Calculated properties

| Crystal | Space group | Method | Remark | Energy of mixing from TiVGe and TiZrGe in the P4/nmm structure [meV/atom] |
|---|---|---|---|---|
| Ti4ZrV3Ge4 | I-42m | r2SCAN meta-GGA | doubtful | 37.37 |